First-principles data

Compound  Symmetry  System  Functional  Remark  Result
B1 MgO  -  Pt at the Mg position (Pt(Mg)), in its lowest form at each charge  HSE  the supercell may bias an open shell's anisotropy; not checked against measurements  slope of the formation energy with tensile biaxial strain in the (001) plane (charge 0) -104 meV/%; slope of the formation energy with tensile strain under uniaxial stress along [110] (charge 0) -50 meV/%
low quartz (SiO2)  -  Re at the Si position (Re(Si)), in its lowest form at each charge  HSE  the supercell may bias an open shell's anisotropy; not checked against measurements  slope of the formation energy with tensile biaxial strain in the (001) plane (charge +2, Fermi level at the valence band top) 30 meV/%; slope of the formation energy with tensile strain under uniaxial stress along [100] (charge +2, Fermi level at the valence band top, minimum over orientations) 14 meV/%; slope of the formation energy with tensile strain under uniaxial stress along [100] (charge +2, Fermi level at the valence band top, maximum over orientations) 16 meV/%
beta-Si3N4  P63/m  O at the N position complexed with Mg at the Si position (O(N)–Mg(Si)), in its lowest form at each charge  DD-r²SCAN  the supercell may bias an open shell's anisotropy; not checked against measurements  slope of the formation energy with tensile biaxial strain in the (001) plane (charge +1, Fermi level at the valence band top) -244 meV/%; slope of the formation energy with tensile strain under uniaxial stress along [100] (charge +1, Fermi level at the valence band top, minimum over orientations) -131 meV/%; slope of the formation energy with tensile strain under uniaxial stress along [100] (charge +1, Fermi level at the valence band top, maximum over orientations) -38 meV/%
A-La2O3  -  Al at the La position (Al(La)), in its lowest form at each charge  DD-r²SCAN  the supercell may bias an open shell's anisotropy; not checked against measurements  slope of the formation energy with tensile biaxial strain in the (001) plane (charge +1, Fermi level at the valence band top) 224 meV/%; slope of the formation energy with tensile strain under uniaxial stress along [100] (charge +1, Fermi level at the valence band top, minimum over orientations) 7 meV/%; slope of the formation energy with tensile strain under uniaxial stress along [100] (charge +1, Fermi level at the valence band top, maximum over orientations) 61 meV/%
monoclinic HfO2  P21/c  Cr on Hf's site, in its lowest form at each charge  r²SCAN  the supercell may bias an open shell's anisotropy; not checked against measurements  slope of the formation energy with tensile biaxial strain in the (001) plane (charge -1, Fermi level at the valence band top) 76 meV/%; slope of the formation energy with tensile strain under uniaxial stress along [100] (charge -1, Fermi level at the valence band top) -31 meV/%
argutite (GeO2)  -  H interstitial complexed with N at the O position (H(i)–N(O)), in its lowest form at each charge  HSE  the supercell may bias an open shell's anisotropy; not checked against measurements  slope of the formation energy with tensile biaxial strain in the (001) plane (charge +1, Fermi level at the valence band top) -99 meV/%; slope of the formation energy with tensile strain under uniaxial stress along [100] (charge +1, Fermi level at the valence band top, minimum over orientations) -65 meV/%; slope of the formation energy with tensile strain under uniaxial stress along [100] (charge +1, Fermi level at the valence band top, maximum over orientations) 11 meV/%
rhombohedral LaAlO3  R-3c  vacancy of La, in its lowest form at each charge  HSE  rough, as the host's stress is far from linear; the supercell may bias an open shell's anisotropy; not checked against measurements  slope of the formation energy with tensile biaxial strain in the (001) plane (charge -2, Fermi level at the valence band top) 70 meV/%; slope of the formation energy with tensile strain under uniaxial stress along [100] (charge -2, Fermi level at the valence band top, minimum over orientations) -68 meV/%; slope of the formation energy with tensile strain under uniaxial stress along [100] (charge -2, Fermi level at the valence band top, maximum over orientations) 57 meV/%
rutile SnO2  P42/mnm  Ga on Sn's site next to interstitial H, in its lowest form at each charge  HSE  the supercell may bias an open shell's anisotropy; not checked against measurements  slope of the formation energy with tensile biaxial strain in the (001) plane (charge +1, Fermi level at the valence band top) -10 meV/%; slope of the formation energy with tensile strain under uniaxial stress along [100] (charge +1, Fermi level at the valence band top, minimum over orientations) -22 meV/%; slope of the formation energy with tensile strain under uniaxial stress along [100] (charge +1, Fermi level at the valence band top, maximum over orientations) 18 meV/%